| formula | symmetry | system | functional | lowest zone-center optical phonon frequency from r2SCAN (imaginary modes shown as negative) [cm^-1] | highest q = 0 phonon frequency from the analytic part of the r2SCAN dynamical matrix [cm^-1] | min. cell-doubling phonon freq. (r2SCAN, imaginary as negative) [cm^-1] | max. imag. phonon freq. (r2SCAN, listed as negative, 0 if none) [cm^-1] | maximum phonon frequency (r2SCAN) [cm^-1] | first moment of the normalized r2SCAN phonon density of states [cm^-1] |
|---|---|---|---|---|---|---|---|---|---|
| Cu2S2Se2SiZn | C2, #5 | element: Zn | r2SCAN, harmonic | 73 | 479 | 56 | 0 | 501 | 205 |